When a C-on-P substitution in Ba4GeP in P4/mmm (substituted fraction x = 1/4) is calculated with HSE12s, the density of states within about 0.4 eV of the Fermi level is 0.446 states/eV per atom.
We ran DFT-HSE06 on RbCl2F in P4/mmm and found that its volume is 28 Å³ per atom.